Simulation summary

formula & space group & system & theory & remark & result \\
\hline
alpha-Al$_2$O$_3$ & R$\bar{3}$c & Ta$_\text{i}$ center, charge +2, spin 1/2, about Ci symmetry, nucleus: Al with 6 O at 1.77 to 2.22 Å, 2.33 Å from the atom with the most spin, mean of 2 alike & HSE06 & this charge is never the stable one & quadrupole coupling eQVzz/h of ²⁷Al -10.9 MHz; field-gradient asymmetry η 0.10; net spin on the atom (in its Voronoi cell) 0.006 electrons; net s spin on the atom (in its PAW sphere) -0.003 electrons; net p spin on the atom (in its PAW sphere) -0.001 electrons; net d spin on the atom (in its PAW sphere) 0.002 electrons \\
wurtzite AlN & - & B$_\text{Al}$-Zr$_\text{Al}$ associate, charge 0, spin 1/2, about C1 symmetry, nucleus: Al with 4 N at 1.89 to 1.91 Å, 5.31 Å from the atom with the most spin & HSE06 & the sign means little, as η is near 1 & quadrupole coupling eQVzz/h of ²⁷Al -1.31 MHz; field-gradient asymmetry η 0.94 \\